| Crystal | Symmetry | Case | Theory | Remark | Result |
|---|---|---|---|---|---|
| SiC (silicon carbide) | P6<sub>3</sub>mc | substitutional Ge on the Si site at the C core of the basal 90° Shockley partial dislocation, 4H polytype, Burgers vector 1/3⟨1-100⟩, line along ⟨11-20⟩, glide plane (0001), core structure: glide set, with the single-period reconstruction, one defect per 12.3 Å of line | r²SCAN | this method missed its lab check in Si | dislocation binding energy for a Fermi level 0.51 eV above the valence band maximum, positive if attractive 0.26 eV; dislocation binding energy for a Fermi level 2.07 eV above the valence band maximum, positive if attractive 0.26 eV |
| Si (silicon) | Fd-3m | Be_i at the undissociated 60° dislocation core, Burgers vector 1/2⟨110⟩, line along ⟨110⟩, glide plane (111), core structure: glide set, with a 5/7 ring and its core atoms paired along the line, one defect per 15.4 Å of line | r²SCAN | this method missed its lab check; the clean dislocation would itself be charged | defect–dislocation binding energy at midgap E<sub>F</sub>, q = 0 at the core and q = +1 in the bulk, positive for attraction 1.35 eV |
| GaAs (gallium(III) arsenide) | F-43m | substitutional Au on the Ga site at the As core of the vacancy Frank partial, partial with b = 1/3⟨111⟩ bounding a (111) stacking fault, ξ ∥ ⟨110⟩, lowest-energy core of those found, 1 defect per 16.0 Å of line length | r²SCAN | this method missed its lab check in Si; the clean core has a lower form, which was corrected for; the core shifts or is rebuilt, so it depends on the defects' spacing | defect–dislocation binding energy at midgap E<sub>F</sub>, q = 0 at the core and q = -1 in the bulk, positive for attraction 1.81 eV; defect–dislocation binding energy for q = +1, positive for attraction 2.15 eV; defect–dislocation binding energy for q = 0, positive for attraction 2.02 eV; defect–dislocation binding energy for q = -1, positive for attraction 1.29 eV; defect–dislocation binding energy for q = -2, positive for attraction 1.08 eV |
| InP | F-43m | P vacancy at the In core of the 90° Shockley partial, Burgers vector 1/6⟨112⟩, line along ⟨110⟩, glide plane (111), core structure: glide set, with the double-period reconstruction, one defect per 16.7 Å of line | dielectric-dependent r2SCAN hybrid on r2SCAN geometries | the same calculation in r2SCAN missed its lab check in Si; includes the potential of a charged line, which depends on the cell | defect–dislocation binding energy for q = +1, positive for attraction 1.55 eV |